1. vacancy-compensated Tm-doped Pca2₁ Hf0.5Zr0.5O2, Tm on 6.25% of cation sites and vacancies on 1.56% of O sites, stress-free, one quasi-random Hf15Zr15Tm2O63 cell, uniform polarization reversal with oxygen crossing the cation planes, through Pbcm: DFT-PBEsol (remark: the same calculation in r2SCAN+rVV10 missed its lab check; real films switch at far lower fields) Ec (intrinsic, max. path slope, forward) 17.6 MV/cm, Ec,int from the path's maximum slope, backward direction 16.5 MV/cm
2. polar orthorhombic (Pca21) Hf0.75Zr0.25O2 with Mg on 3.12% of the cation sites and compensating vacancies on 1.56% of the O sites, stress-free, one quasi-random Hf23Zr8MgO63 cell, uniform polarization reversal through the tetragonal structure: r2SCAN+rVV10 (remark: this method missed its lab check; real films switch at far lower fields) Ec (intrinsic, max. path slope, forward) 13.7 MV/cm, Ec,int from the path's maximum slope, backward direction 12.6 MV/cm